α-LiGaO2 (R-3m) | r2SCAN | calculated E<sub>gap</sub> 4.82 eV [lab value: LiGaO2 (orthorhombic, Pna21): band gap 5.6 eV]
cubic Y<sub>4</sub>MgZnTe<sub>8</sub> (F-43m, #216), at 0.5 GPa | PBEsol (remark: doubtful: the gap is so narrow that the bands may be crossed or inverted) | calculated E<sub>gap</sub> 0.02 eV
Cd4HgS5 (I-4m2), +1.5% shear strain between [100] and [001] | PBE | calculated E<sub>gap</sub> 0.64 eV
orthorhombic AgCu<sub>2</sub>Sn (Amm2, #38), +2% biaxial strain in the (100) plane | LDA | calculated E<sub>gap</sub> 0.00 eV
B32 LiGa | RPBE | calculated E<sub>gap</sub> 0.00 eV
cubic Li<sub>2</sub>CuBi (Fm-3m, #225), at 12 GPa | r2SCAN+D3(BJ) | calculated E<sub>gap</sub> 0.00 eV
rhombohedral MnSe (R-3m, #166) | r2SCAN | calculated E<sub>gap</sub> 1.45 eV [lab value: MnSe (NaCl type, Fm-3m): band gap 2.5 eV]
orthorhombic WMoIrAg (Pmm2, #25), +1.6% uniaxial strain along [100], other dimensions held | LDA | calculated E<sub>gap</sub> 0.00 eV
MoW<sub>3</sub>Se<sub>6</sub>Te<sub>2</sub>, two-dimensional crystal, +2% uniaxial strain in its plane, at right angles to a shortest lattice vector, other dimensions held | HSE06@PBE | calculated E<sub>gap</sub> 1.80 eV
Sr2TiNbO6 (P4/mmm), -2% biaxial strain in the (001) plane | PBE | calculated E<sub>gap</sub> 0.00 eV
trigonal GaAl<sub>2</sub>Sb<sub>3</sub> (P3m1, #156), +2.4% biaxial strain in the (10-10) plane | HSE03 | calculated E<sub>gap</sub> 0.83 eV
tetragonal Hf<sub>2</sub>GeSiO<sub>8</sub> (I-4, #82), -0.8% biaxial strain in the (001) plane | HSE06@PBE | calculated E<sub>gap</sub> 6.65 eV
trigonal ZnSiN<sub>2</sub> (P3m1, #156), at 3 GPa | GW (G₀W₀@PBE) | calculated E<sub>gap</sub> 1.68 eV
orthorhombic W<sub>2</sub>MoO<sub>9</sub> (Cmmm, #65) | HSE06@PBE | calculated E<sub>gap</sub> 1.89 eV
rhombohedral Zr<sub>3</sub>HfO<sub>8</sub> (R-3m, #166), at 5 GPa | PBEsol | calculated E<sub>gap</sub> 3.41 eV
trigonal Bi<sub>2</sub>NbTe<sub>3</sub> (P-3m1, #164) | LDA | calculated E<sub>gap</sub> 0.00 eV